AlCaMgTl2 in I-4m2, #119
functional: WC
density of states within about 0.2 eV of the Fermi level: 0.265 states/eV per atom

Sc2InS in R3m
functional: mBEEF
density of states within about 0.2 eV of the Fermi level: 0.540 states/eV per atom
mean Fermi velocity: 3.697 10⁵ m/s

coesite (O2Si), +0.8% (010) biaxial strain
functional: PBEsol
hole mass (harmonic mean over directions): 3.781 m_e
energy relative to the unstrained cell: 0.820 meV/atom
mean in-plane stress, positive in tension: 1.781 GPa

Ca4WSnO8 in P4/mmm
functional: PBEsol
energy of formation: -2.5 eV/atom

CoHf5Ru4 in P4/mmm, #123
functional: BLYP
remark: doubtful: it includes the strain energy of another functional's geometry
energy of formation: -0.7 eV/atom

InN2Sc in R-3m, #166
functional: PET-MAD-S 1.6 (machine-learned potential)
bulk modulus: 194 GPa

Ba3Ga2O6 in R-3c, #167
functional: SevenNet-0+D3(BJ) (machine-learned potential)
remark: without LO-TO splitting
top optical phonon: 642 cm-1

C2SiSnTi4 in P-6m2, #187
functional: r²SCAN+SOC
energy of formation: -0.9 eV/atom